Task: estimate the r2SCAN+rVV10 result for CsI₂Br (Cmc2₁, #36).
Answer: crystallographic density Dx 4.28 g/cm³, energy relative to competing phases 70 meV atom⁻¹ and cohesive energy 2.28 eV atom⁻¹

Q: What does r2SCAN give for the magnesium palladium silicide MgPd₂Si (Fm3̄m, #225)?
A: The crystallographic density Dx is 7.67 g/cm³, the energy relative to competing phases is 85 meV atom⁻¹, the cohesive energy is 4.25 eV atom⁻¹ and the DOS(EF) is 0.35 per eV per atom.

Task: estimate the r2SCAN+rVV10 result for Cd₃Zn₂(PO₄)₂ (P2₁/c, #14).
Answer: crystallographic density Dx 5.00 g/cm³, energy relative to competing phases 63 meV atom⁻¹ and cohesive energy 4.28 eV atom⁻¹

Q: What does r2SCAN give for LiRu2Sb (Fm-3m)?
A: The crystallographic density Dx is 9.54 g/cm³, the energy relative to competing phases is 196 meV atom⁻¹, the cohesive energy is 4.29 eV atom⁻¹ and the DOS(EF) is 0.95 per eV per atom.

Q: What does r2SCAN give for the magnesium nitride MgN₂ (I4/mmm, #139)?
A: The crystallographic density Dx is 2.92 g/cm³, the energy relative to competing phases is 705 meV atom⁻¹, the cohesive energy is 3.58 eV atom⁻¹ and the DOS(EF) is 0.41 per eV per atom.

Task: estimate the r2SCAN result for Cs[B(OH)₃]Cl (P3, #143).
Answer: crystallographic density Dx 2.55 g/cm³ and cohesive energy 4.37 eV atom⁻¹

Q: What does r2SCAN give for Na5Sr4Ta7O24 (R3)?
A: The crystallographic density Dx is 6.91 g/cm³, the energy relative to competing phases is 17 meV atom⁻¹ and the cohesive energy is 6.45 eV atom⁻¹.

Task: estimate the r2SCAN+rVV10 result for (H₃O)Ge₂HBr₂ (P3m1, #156).
Answer: crystallographic density Dx 3.36 g/cm³ and cohesive energy 3.07 eV atom⁻¹